Computed values

| Compound | Space group | System | Method | Remark | Result |
|---|---|---|---|---|---|
| Sr2ScPd7P3 | I-4m2 | - | DFT (PBEsol) | - | DOS within ~0.4 eV of EF 0.403 states/eV per atom |
| SrHf2N3 | Immm, No. 71 | - | r²SCAN+SOC | - | DOS within ~0.4 eV of EF 0.253 states/eV per atom |
| La2Rh3Ge | P63/mmc | - | hybrid DFT (HSE06) | - | DOS within ~0.4 eV of EF 0.535 states/eV per atom |
| ScZnVO4 | Imma, No. 74 | S_O (next to 2 Sc, 1 V and 1 Zn), on 1 of 16 sublattice sites | DFT (r2SCAN) | doubtful: the cells may differ in a second way, such as a distortion that only some of them made, so their differences needn't come from the stated change | DOS within ~0.4 eV of EF 0.103 states/eV per atom |
| epsilon-TiO | - | Pd_Ti (6-fold site), on 1 of 18 sublattice sites | DFT (r2SCAN) | - | DOS within ~0.4 eV of EF 0.274 states/eV per atom |
| Pt3GaO8 | R-3m | Ge substituting for Ga, 1 in 4 | BEEF-vdW | - | DOS within ~0.4 eV of EF 0.574 states/eV per atom |
| CdI2-type PdTe2 | - | I_Te, 8.33% I doping | MVS | - | DOS within ~0.4 eV of EF 0.467 states/eV per atom |
| Al3InGa2Te6 | Cm | - | DFT (PBEsol) | - | DOS within ~0.4 eV of EF 0.369 states/eV per atom; E_mix (ref. In2GaTe3 and Al2GaTe3, both C2/m) 1.671 meV/atom |
| InB4P5 | Cm, No. 8 | neutral In_P (next to 3 B), 30 atoms per supercell | DFT (r2SCAN) | - | DOS within ~0.4 eV of EF 0.114 states/eV per atom |
| monoclinic WP2 | - | Sn_W, on 1 of 12 sublattice sites | r²SCAN+SOC | - | DOS within ~0.4 eV of EF 0.330 states/eV per atom |
| Mg14AgIn | P4/mmm, No. 123 | - | r²SCAN+rVV10 | - | DOS within ~0.4 eV of EF 0.393 states/eV per atom |
| Cu3AsS4 | P-43m, No. 215 | - | DFT (PBEsol) | - | DOS within ~0.4 eV of EF 0.384 states/eV per atom |